First-principles data

We ran LDA on a B1-MgO/B1-BeO (001) superlattice (alternating layers 4 and 2 cation planes thick, mechanically free) (remark: not checked against measurements; the rock-salt cell is probably only metastable) and found that its total energy referenced to 0.667 NaCl-type MgO plus 0.333 wurtzite-type BeO is 253.1 meV per formula unit.